crystal; space group; case; method; result
K2NiF4-type Sr2HfO4; -; -1% uniaxial strain along [100]; DFT (PBE); "E_strain 1.252 meV per atom; uniaxial stress (+ tensile, − compressive) -2.460 GPa"
CoAgAl2; #123; -2% biaxial strain in the (001) plane; DFT (PBEsol); εzz (z normal to the (001) plane) 3.197 %